DFT results

Ir2Si (space group Pnma), dilute Rh solute
functional: DFT (r2SCAN)
heat of solution of Rh: -0.42 eV
heat of solution of Rh at saturation: -0.06 eV
change of volume by one atom of Rh: -0.6 Å³

Mn3Co8Si5 (space group Pm-3m), dilute Rh solute
functional: DFT (r2SCAN)
heat of solution of Rh: -0.83 eV
heat of solution of Rh at saturation: 0.48 eV
change of volume by one atom of Rh: 5.4 Å³

scandium zirconium nitride ScZrN2 (space group P4/mmm, #123), Rh at infinite dilution
functional: DFT-PBEsol
heat of solution of Rh: 2.54 eV
heat of solution of Rh at saturation: 2.73 eV
change of volume by one atom of Rh: -0.2 Å³